Q: What does r2SCAN+rVV10 shifted to the HSE06 gap give for orthorhombic Li(NH$_{3}$)Cl (space group Cmc2$_{1}$, orthorhombic)?
A: The direct absorption onset at α = 1 μm⁻¹ is 6.68 eV, the calculated onset energy in excess of the band gap E$_{g}$ is 0.11 eV, the direct absorption onset at α = 10 μm⁻¹ is 7.55 eV, the optical absorption coefficient for vertical transitions at a wavelength of 589 nm is 0.00 per μm and the ideal PCE at 0.5 μm absorber thickness (direct transitions only) is 0.0 %.